Computed values

crystal; space group; case; functional; remark; result
gaseous InCl2(OSiMe3); -; name: dichloro(trimethylsiloxo)indium; ωB97X-D3(BJ); -; zero-point energy 3.213 eV
dissociation of gaseous RuH(CO)4 into RuH(CO)3 and CO; -; -; B2GP-PLYP-D3(BJ)//ωB97X-D3(BJ); not checked against measurements; bond dissociation energy at 0 K 1.62 eV
oxidation of the Ge–Ge bond in the germanium cluster model Ge(OH)3–GeH3 by peracetic acid in aqueous solution; -; 3 further explicit waters, etchant at 1 mol/L, multistep oxidation; r2SCAN-D4/SMD//B3LYP-D4; "this method missed its lab check; ωB97M-V's barriers for Ge and SiGe are far above those from measured etch rates"; "Gibbs energy barrier at 25 °C (largest rise from the reactants or any minimum reached first) 65.3 kJ/mol; log10 of the Eyring rate per bond in s⁻¹ (25 °C, 1 mol/L of etchant) 1.4"
an adlayer of NH on Pt(111); -; 1.29 nm² cell; r2SCAN+rVV10//rev-vdW-DF2; -; "mean formation energy per adsorbate (0.8 per nm², against NH3(g) and H2(g)) 0.06 eV; mean formation energy per adsorbate (2.3 per nm², against NH3(g) and H2(g)) 0.15 eV; mean formation energy per adsorbate (4.7 per nm², against NH3(g) and H2(g)) 0.39 eV; mean formation energy per adsorbate (7.0 per nm², against NH3(g) and H2(g)) 0.67 eV; mean formation energy per adsorbate (14.8 per nm², against NH3(g) and H2(g)) 1.92 eV"
dried amorphous SiO2, with strained, exposed Si and 1.4 free OH per nm²; -; "reaction Hf(NEtMe)4 → Hf(NEtMe)3* + NEtMe* (with further changes of bonds, opening one of the surface's Si-O bonds; Hf(NEtMe)4 = tetrakis(ethylmethylamido)hafnium), 1.45 nm² cell"; optB88-vdW//r2SCAN+rVV10; "not checked against measurements; one patch of a glass that a learned potential made; other bonds change too; the slab has a lower form"; reaction energy (from the separated reactants to the adsorbed products, with the surface annealed) -6.07 eV
AlN2Ti; I41/amd; vacancy-assisted diffusion of substitutional silicon on nitrogen sites, an ordered alloy; optB86b-vdW on r2SCAN geometries; "the same calculation in r2SCAN missed its lab check; diffusion in real samples may be far faster"; activation energy of diffusion with equilibrium vacancies (against N2) 6.50 eV
indium at the coincidence interface joining the (111) face of copper to the tantalum-terminated (0001) face of trigonal Ta2N; -; one solute atom per 0.72 nm², matched at 13:9 surface cells, rotated by 13.9°, Ta2N strained by -1.2% and -1.2%; r2SCAN; "this method missed its lab check; an idealized interface, with no sites tried inside the Ta2N; the conductor would break within itself first"; "Rice-Wang change in the work of separation per solute atom (negative if embrittling) (solute on the Cu fracture surface) -1.00 eV; change in the work of separation per area (solute on the Cu fracture surface) -0.22 J/m²"
indium gallium zinc oxide; R3m; antimony dopant on a zinc site (Sb_Zn), ordered model, charge +1, no free-carrier scattering, 1e20 defects/cm³, averaged over directions; r2SCAN + T-matrix and Boltzmann transport; "this method missed its lab check on dopants that give free carriers; the defect's scattering is probably a little low; the real, disordered material conducts heat much less well"; "lattice thermal conductivity at 300 K (free paths limited by boundaries to 20 nm) 4.62 W/(m K); lattice thermal conductivity at 300 K (free paths limited by boundaries to 100 nm) 6.72 W/(m K); lattice thermal conductivity at 300 K (free paths limited by boundaries to 1000 nm) 8.97 W/(m K)"